Computed values

[optB86b-vdW] TaRh₂Zn [#123]: calculated energy gap = 0.00 eV
[HSE12] CuMoO₄-III, ε_biax = -4.5% in the (010) plane, all other strains zero (remark: not the ground state): calculated energy gap = 3.34 eV
[PBEsol] ScAl₂N₃ [#119], +1% [001] uniaxial strain: calculated energy gap = 2.37 eV
[PBEsol] SiGeO4 [I-4], 1 + 1 superlattice: orientation-averaged phonon thermal conductivity at 300 K = 12.10 W/(m K), lattice thermal conductivity perpendicular to the c axis at 300 K = 13.56 W/(m K), c-axis phonon thermal conductivity κ_ph at T = 300 K = 9.176 W/(m K), κ_l,avg (300 K, no isotope scattering) = 12.21 W/(m K)
[PBEsol] rock-salt ZrC [Fm-3m], +1% uniaxial strain along [111]: minimum optical phonon frequency ω_min at the Γ point (imaginary modes negative) = 433.2 cm^-1
[AM05] Tl₂YbCl₄ [#139], at the lattice parameters of Cs₂YbCl₄ (remark: 4f levels left out): calculated energy gap = 3.88 eV
[r2SCAN+rVV10] ZrCoGe2Si2 [R3m], on the lattice of TiCoGe2Si2: N(E) within ~0.2 eV of E_F = 0.243 states/eV per atom
[HISS] CuPt3Cd8 [Pm-3m]: V/N = 21.6 Å³/atom
[PBEsol] c-Zr3N4 [I-43d], +1% biaxial strain in the (001) plane: minimum optical phonon frequency ω_min at the Γ point (imaginary modes negative) = 133.7 cm^-1
[optB88-vdW] In₃BN₃P [#156], -2% biaxial strain parallel to (112̄0): V/N = 15.0 Å³/atom
[HSE06+D3(BJ)] Bi4SeTe5 [C2/m]: calculated energy gap = 0.70 eV
[r2SCAN+SOC] KB3S5 [P1]: V/N = 20.9 Å³/atom